| Crystal | System | Method | Remark | O-La bond distance [Å] | Substrate–adsorbate bond distance d(O–Mo) [Å] |
|---|---|---|---|---|---|
| pristine (0001) facet of hexagonal-phase La2O3 | surface O atom (bonded to La, and to Mo of the adsorbate; 1.8 Å above the adsorbate-free surface's top heavy atom) beside the adsorbed product of the step MoO2Cl2 → MoO2Cl* + Cl*, adsorbed at a surface density of 0.83 × 10¹⁴ per cm² | r²SCAN+rVV10 | the product may have lower forms | 2.44 | 1.76 |